DFT results

formula & symmetry & system & theory & remark & result \\
\hline
Cu1 Hf3 N2 & P6₃/mmc, No. 194 & - & HSE06 & - & computed E_gap 0.00 eV \\
As1 Er1 O1 Zn1 & P4/nmm, No. 129 & interstitial H & the study of a defect in DD-RSH-CAM (with r2SCAN+rVV10's lattice and size correction) & 4f levels left out & defect acceptor level above the VBM (DD-RSH-CAM) 0.64 eV; distance of the deepest charge transition level from the closer band edge, calculated with DD-RSH-CAM 0.64 eV; DD-RSH-CAM donor level of Hi below the conduction band minimum 1.11 eV; formation energy of interstitial H⁺ with the Fermi level at the valence band maximum (DD-RSH-CAM, H₂ gas reference) 1.40 eV \\